Computed values

PdNaSi2 in Cmcm; PET-OMat-S (machine-learned potential); polycrystalline shear modulus in the Voigt-Reuss-Hill approximation 16.76 GPa; Hill-averaged Young's modulus 46.24 GPa; Poisson's ratio νH in the Hill approximation 0.380; longitudinal sound velocity vl (polycrystalline) 4.550 km s⁻¹; polycrystalline shear wave velocity 2.005 km s⁻¹; Debye temperature from elastic constants 254.9 K
Pb5InY2 in I4/mmm; MACE-MPA-0 (machine-learned potential); polycrystalline shear modulus in the Voigt-Reuss-Hill approximation 14.54 GPa; Hill-averaged Young's modulus 39.66 GPa; elastic tensor component C11 76.20 GPa; elastic tensor component C12 30.33 GPa; elastic tensor component C13 41.29 GPa; elastic tensor component C33 60.48 GPa
vacancy-ordered double perovskite Rb2SnCl6 in Fm-3m; PBEsol+D3(BJ); polycrystalline shear modulus in the Voigt-Reuss-Hill approximation 10.42 GPa; Hill-averaged Young's modulus 26.52 GPa; elastic tensor component C11 28.70 GPa; elastic tensor component C12 14.84 GPa; elastic tensor component C44 13.69 GPa
CuPt-ordered GaInAs2; r²SCAN; polycrystalline shear modulus in the Voigt-Reuss-Hill approximation 35.19 GPa; Hill-averaged Young's modulus 88.87 GPa; elastic tensor component C11 112.7 GPa; elastic tensor component C12 37.69 GPa; elastic tensor component C13 33.18 GPa; elastic tensor component C33 129.0 GPa
Al7As6Sb in I-4m2; PET-OMAD-S (machine-learned potential); polycrystalline shear modulus in the Voigt-Reuss-Hill approximation 34.48 GPa; Hill-averaged Young's modulus 87.68 GPa; elastic tensor component C11 114.9 GPa; elastic tensor component C12 27.57 GPa; elastic tensor component C13 48.82 GPa; elastic tensor component C33 95.23 GPa
ZnMnO2 in P3m1; SevenNet-l3i5 (machine-learned potential); polycrystalline shear modulus in the Voigt-Reuss-Hill approximation 24.26 GPa; Hill-averaged Young's modulus 67.09 GPa; elastic tensor component C11 123.1 GPa; elastic tensor component C12 78.29 GPa; elastic tensor component C13 76.36 GPa; elastic tensor component C33 155.3 GPa
Hf3Si3N8 in R-3m; PET-OMat-S+D3(BJ) (machine-learned potential); polycrystalline shear modulus in the Voigt-Reuss-Hill approximation 78.83 GPa; Hill-averaged Young's modulus 212.4 GPa; elastic tensor component C11 342.2 GPa; elastic tensor component C12 175.7 GPa; elastic tensor component C13 151.2 GPa; elastic tensor component C33 457.5 GPa
Al2AgTi in Fm-3m; PET-OMat-S (machine-learned potential); polycrystalline shear modulus in the Voigt-Reuss-Hill approximation 29.80 GPa; Hill-averaged Young's modulus 81.17 GPa; Poisson's ratio νH in the Hill approximation 0.362; longitudinal sound velocity vl (polycrystalline) 5.090 km s⁻¹; polycrystalline shear wave velocity 2.368 km s⁻¹; Debye temperature from elastic constants 312.6 K
Ga4PN3 in P-43m; GFN1-xTB (tight binding); polycrystalline shear modulus in the Voigt-Reuss-Hill approximation 44.58 GPa; Hill-averaged Young's modulus 113.8 GPa; elastic tensor component C11 127.5 GPa; elastic tensor component C12 63.85 GPa; elastic tensor component C44 55.88 GPa; Poisson's ratio νH in the Hill approximation 0.277
Cr2NF2Cl in Pmmm; SevenNet-0 (machine-learned potential); polycrystalline shear modulus in the Voigt-Reuss-Hill approximation 40.63 GPa; Hill-averaged Young's modulus 106.8 GPa; Poisson's ratio νH in the Hill approximation 0.315; longitudinal sound velocity vl (polycrystalline) 6.224 km s⁻¹; polycrystalline shear wave velocity 3.236 km s⁻¹; Debye temperature from elastic constants 451.1 K
Al2NiTa in I4/mmm; PET-OMat-S (machine-learned potential); polycrystalline shear modulus in the Voigt-Reuss-Hill approximation 27.41 GPa; Hill-averaged Young's modulus 77.15 GPa; elastic tensor component C11 165.2 GPa; elastic tensor component C12 122.1 GPa; elastic tensor component C13 131.4 GPa; elastic tensor component C33 151.9 GPa
stannous oxide in Fm-3m; rVV10; polycrystalline shear modulus in the Voigt-Reuss-Hill approximation 27.64 GPa; Hill-averaged Young's modulus 75.56 GPa; relative total energy (P4/nmm phase taken as zero) 402.7 meV atom⁻¹
PdPtGeSi in P2_1/m; MACE-MPA-0 (machine-learned potential); polycrystalline shear modulus in the Voigt-Reuss-Hill approximation 54.33 GPa; Hill-averaged Young's modulus 144.4 GPa
MnHI in P63/mmc; SevenNet-0 (machine-learned potential); polycrystalline shear modulus in the Voigt-Reuss-Hill approximation 12.26 GPa; Hill-averaged Young's modulus 31.45 GPa; elastic tensor component C11 39.31 GPa; elastic tensor component C12 20.95 GPa; elastic tensor component C13 -0.79 GPa; elastic tensor component C33 107.6 GPa
AuIn2Sb2 in C2/c; PET-OMat-S (machine-learned potential); polycrystalline shear modulus in the Voigt-Reuss-Hill approximation 17.58 GPa; Hill-averaged Young's modulus 47.90 GPa
Pt2Ru2GeSi in R3m; SevenNet-l3i5 (machine-learned potential); polycrystalline shear modulus in the Voigt-Reuss-Hill approximation 51.05 GPa; Hill-averaged Young's modulus 141.0 GPa; Poisson's ratio νH in the Hill approximation 0.381; longitudinal sound velocity vl (polycrystalline) 4.697 km s⁻¹; polycrystalline shear wave velocity 2.061 km s⁻¹; Debye temperature from elastic constants 275.2 K
wurtzite aluminium antimonide; PW91; polycrystalline shear modulus in the Voigt-Reuss-Hill approximation 28.65 GPa; Hill-averaged Young's modulus 72.04 GPa; elastic tensor component C11 91.12 GPa; elastic tensor component C12 32.36 GPa; elastic tensor component C13 22.86 GPa; vs experimental value: AlSb (zincblende, F-43m): shear modulus 31.1 GPa (isotropic polycrystal average), Young's modulus 79.4 GPa (isotropic polycrystal average)
Ni3Co2Si10 in Immm; SevenNet-l3i5 (machine-learned potential); polycrystalline shear modulus in the Voigt-Reuss-Hill approximation 31.57 GPa; Hill-averaged Young's modulus 89.32 GPa; Poisson's ratio νH in the Hill approximation 0.415; longitudinal sound velocity vl (polycrystalline) 6.665 km s⁻¹; polycrystalline shear wave velocity 2.542 km s⁻¹; Debye temperature from elastic constants 364.9 K
Pd6LiNa in C2/m; PET-OMat-S (machine-learned potential); polycrystalline shear modulus in the Voigt-Reuss-Hill approximation 36.72 GPa; Hill-averaged Young's modulus 98.98 GPa; Poisson's ratio νH in the Hill approximation 0.348; longitudinal sound velocity vl (polycrystalline) 4.185 km s⁻¹; polycrystalline shear wave velocity 2.022 km s⁻¹; Debye temperature from elastic constants 271.7 K
niobium monoarsenide in I4_1md, in the unit cell of NbP; r²SCAN; polycrystalline shear modulus in the Voigt-Reuss-Hill approximation 113.1 GPa; Hill-averaged Young's modulus 296.0 GPa; elastic tensor component C11 402.8 GPa; elastic tensor component C12 229.4 GPa; elastic tensor component C13 191.7 GPa; elastic tensor component C33 315.6 GPa
Zn6SSe5 in P3m1; PET-OMat-S (machine-learned potential); polycrystalline shear modulus in the Voigt-Reuss-Hill approximation 27.46 GPa; Hill-averaged Young's modulus 70.93 GPa; elastic tensor component C11 94.87 GPa; elastic tensor component C12 41.36 GPa; elastic tensor component C13 31.44 GPa; elastic tensor component C33 111.9 GPa
In2PAs in P-4m2; r²SCAN; polycrystalline shear modulus in the Voigt-Reuss-Hill approximation 32.12 GPa; Hill-averaged Young's modulus 82.46 GPa; elastic tensor component C11 113.8 GPa; elastic tensor component C12 27.17 GPa; elastic tensor component C13 49.46 GPa
Ba8Sb4OH2 in I4/mmm; GGA-PBEsol; polycrystalline shear modulus in the Voigt-Reuss-Hill approximation 21.56 GPa; Hill-averaged Young's modulus 53.95 GPa; elastic tensor component C11 70.55 GPa; elastic tensor component C12 19.98 GPa; elastic tensor component C13 18.00 GPa
zincblende SiGe; GFN1-xTB (tight binding); polycrystalline shear modulus in the Voigt-Reuss-Hill approximation 38.98 GPa; Hill-averaged Young's modulus 99.93 GPa; relative total energy (Cm phase taken as zero) 14.94 meV atom⁻¹
NbTiS4 in P2_1/c; PET-OMat-S (machine-learned potential); polycrystalline shear modulus in the Voigt-Reuss-Hill approximation 48.00 GPa; Hill-averaged Young's modulus 116.6 GPa; relative total energy (R-3m phase taken as zero) -261.1 meV atom⁻¹; Poisson's ratio νH in the Hill approximation 0.214; longitudinal sound velocity vl (polycrystalline) 5.904 km s⁻¹; polycrystalline shear wave velocity 3.561 km s⁻¹
AlGaIn2O6 in P-6m2; GGA-PBE; polycrystalline shear modulus in the Voigt-Reuss-Hill approximation 79.70 GPa; Hill-averaged Young's modulus 207.6 GPa; elastic tensor component C11 269.4 GPa; elastic tensor component C12 137.0 GPa; elastic tensor component C13 122.7 GPa
ScSe in Fm-3m, on the lattice of ScS; PET-OMat-S (machine-learned potential); polycrystalline shear modulus in the Voigt-Reuss-Hill approximation 43.11 GPa; Hill-averaged Young's modulus 117.7 GPa; elastic tensor component C11 338.0 GPa; elastic tensor component C12 48.26 GPa; elastic tensor component C44 13.01 GPa
Pb3C2Ge in P3m1; PET-MAD-S 1.6 (machine-learned potential); polycrystalline shear modulus in the Voigt-Reuss-Hill approximation 27.13 GPa; Hill-averaged Young's modulus 70.58 GPa; elastic tensor component C11 96.89 GPa; elastic tensor component C12 37.40 GPa; elastic tensor component C13 39.52 GPa; elastic tensor component C33 105.0 GPa
rock-salt TiC in Fm-3m; GFN1-xTB (tight binding); polycrystalline shear modulus in the Voigt-Reuss-Hill approximation 140.7 GPa; Hill-averaged Young's modulus 360.1 GPa; elastic tensor component C11 463.7 GPa; elastic tensor component C12 177.5 GPa; elastic tensor component C44 139.1 GPa; Poisson's ratio νH in the Hill approximation 0.280; vs experimental value: shear modulus 188 GPa (isotropic average), Young's modulus 430 GPa (298 K), C11 500 GPa (cubic, single crystal, 298 K), C12 110 GPa (single crystal), C44 178 GPa (single crystal, 298 K), Poisson's ratio 0.19 (face centered cubic)
CuIr in R-3m; PET-OMat-S (machine-learned potential); polycrystalline shear modulus in the Voigt-Reuss-Hill approximation 93.09 GPa; Hill-averaged Young's modulus 245.7 GPa; elastic tensor component C11 423.5 GPa; elastic tensor component C12 176.8 GPa; elastic tensor component C13 134.1 GPa; elastic tensor component C33 333.3 GPa
Mo2TaNb in P4/mmm; PET-OMAD-S (machine-learned potential); polycrystalline shear modulus in the Voigt-Reuss-Hill approximation 54.89 GPa; Hill-averaged Young's modulus 151.4 GPa; elastic tensor component C11 319.4 GPa; elastic tensor component C12 152.5 GPa; elastic tensor component C13 152.5 GPa; elastic tensor component C33 320.9 GPa
Ge2SeTe in P4/mmm; DFT-LDA; polycrystalline shear modulus in the Voigt-Reuss-Hill approximation 49.95 GPa; Hill-averaged Young's modulus 118.7 GPa; elastic tensor component C11 129.0 GPa; elastic tensor component C12 61.28 GPa; elastic tensor component C13 1.25 GPa; elastic tensor component C33 185.1 GPa